With r2SCAN meta-GGA, we obtain for As$_2$NiZr$_6$ [P-62m, no. 189] a zz component of the Ni electric-field-gradient tensor in its principal axis system of 7.01 ×10²¹ V/m², an asymmetry parameter of the electric field gradient at Ni of 0.00, an absolute value of the nuclear quadrupole coupling constant of nickel of 27.5 MHz, a highest Ni NQR frequency of 13.7 MHz, a zz component of the As electric-field-gradient tensor in its principal axis system of -0.44 ×10²¹ V/m² and an asymmetry parameter of the electric field gradient at As of 0.00.
With r2SCAN meta-GGA, we obtain for CrMnNi14 [P4/mmm] a zz component of the Cr electric-field-gradient tensor in its principal axis system of -0.60 ×10²¹ V/m², an asymmetry parameter of the electric field gradient at Cr of 0.00, an absolute value of the nuclear quadrupole coupling constant of chromium of 2.19 MHz, a highest Cr NQR frequency of 1.10 MHz, a zz component of the Mn electric-field-gradient tensor in its principal axis system of -0.44 ×10²¹ V/m² and an asymmetry parameter of the electric field gradient at Mn of 0.00.
Calculations on CuO$_3$Y [Pbcm, no. 57] with r2SCAN meta-GGA yield a zz component of the Y electric-field-gradient tensor in its principal axis system of -3.34 ×10²¹ V/m², an asymmetry parameter of the electric field gradient at Y of 0.64, a zz component of the Cu electric-field-gradient tensor in its principal axis system of -9.39 ×10²¹ V/m², an asymmetry parameter of the electric field gradient at Cu of 0.05, an absolute value of the nuclear quadrupole coupling constant of copper of 49.9 MHz and a highest Cu NQR frequency of 25.0 MHz.
Calculations on Cu$_2$Pd$_2$Ta [C2/m, no. 12] with r2SCAN meta-GGA yield a zz component of the Ta electric-field-gradient tensor in its principal axis system of 12.9 ×10²¹ V/m², an asymmetry parameter of the electric field gradient at Ta of 0.35, an absolute value of the nuclear quadrupole coupling constant of tantalum of 990 MHz, a highest Ta NQR frequency of 210 MHz, a zz component of the Pd electric-field-gradient tensor in its principal axis system of -5.80 ×10²¹ V/m² and an asymmetry parameter of the electric field gradient at Pd of 0.16.
Calculations on FeMg$_2$P$_2$Ru [Ibam, no. 72] with r2SCAN meta-GGA yield a zz component of the Ru electric-field-gradient tensor in its principal axis system of 4.12 ×10²¹ V/m², an asymmetry parameter of the electric field gradient at Ru of 0.57, an absolute value of the nuclear quadrupole coupling constant of ruthenium of 45.8 MHz, a highest Ru NQR frequency of 13.0 MHz, a zz component of the P electric-field-gradient tensor in its principal axis system of -3.02 ×10²¹ V/m² and an asymmetry parameter of the electric field gradient at P of 0.11.
Calculations on CZn$_2$Zr$_2$ [R-3m, no. 166] with r2SCAN meta-GGA yield a zz component of the Zr electric-field-gradient tensor in its principal axis system of 4.10 ×10²¹ V/m², an asymmetry parameter of the electric field gradient at Zr of 0.00, an absolute value of the nuclear quadrupole coupling constant of zirconium of 17.5 MHz, a highest Zr NQR frequency of 5.24 MHz, a zz component of the Zn electric-field-gradient tensor in its principal axis system of -3.55 ×10²¹ V/m² and an asymmetry parameter of the electric field gradient at Zn of 0.00.
With r²SCAN+rVV10, we obtain for C$_{14}$H$_{11}$NO$_4$ [C2/c, no. 15] a zz component of the N electric-field-gradient tensor in its principal axis system of -7.37 ×10²¹ V/m², an asymmetry parameter of the electric field gradient at N of 0.65, an absolute value of the nuclear quadrupole coupling constant of nitrogen of 3.64 MHz and a highest N NQR frequency of 3.32 MHz.
With r2SCAN meta-GGA, we obtain for Pd$_4$Se$_8$Sn [F-43m, no. 216] a zz component of the Sn electric-field-gradient tensor in its principal axis system of 0.00 ×10²¹ V/m².
Calculations on Ga$_2$NTi$_6$ [P4/mmm, no. 123] with r2SCAN meta-GGA yield a zz component of the Ga electric-field-gradient tensor in its principal axis system of -0.03 ×10²¹ V/m², a zz component of the N electric-field-gradient tensor in its principal axis system of 0.61 ×10²¹ V/m², an asymmetry parameter of the electric field gradient at N of 0.00, an absolute value of the nuclear quadrupole coupling constant of nitrogen of 0.299 MHz and a highest N NQR frequency of 0.224 MHz.
Calculations on CaCuGeSi$_2$Sr [Fmmm, no. 69] with r2SCAN meta-GGA yield a zz component of the Ge electric-field-gradient tensor in its principal axis system of 5.68 ×10²¹ V/m², an asymmetry parameter of the electric field gradient at Ge of 0.49, an absolute value of the nuclear quadrupole coupling constant of germanium of 26.9 MHz, a highest Ge NQR frequency of 4.40 MHz, a zz component of the Si electric-field-gradient tensor in its principal axis system of -2.41 ×10²¹ V/m² and an asymmetry parameter of the electric field gradient at Si of 0.64.
Calculations on AlGa$_2$MgSr [I-4m2, no. 119] with r2SCAN meta-GGA yield a zz component of the Al electric-field-gradient tensor in its principal axis system of -0.73 ×10²¹ V/m², an asymmetry parameter of the electric field gradient at Al of 0.00, an absolute value of the nuclear quadrupole coupling constant of aluminum of 2.58 MHz and a highest Al NQR frequency of 0.774 MHz.
With r²SCAN+U, we obtain for CoLaO$_4$Sr [Cmcm, no. 63] a zz component of the Sr electric-field-gradient tensor in its principal axis system of -2.35 ×10²¹ V/m², an asymmetry parameter of the electric field gradient at Sr of 0.28, an absolute value of the nuclear quadrupole coupling constant of strontium of 17.3 MHz, a highest Sr NQR frequency of 2.87 MHz, a zz component of the La electric-field-gradient tensor in its principal axis system of -7.88 ×10²¹ V/m² and an asymmetry parameter of the electric field gradient at La of 0.26.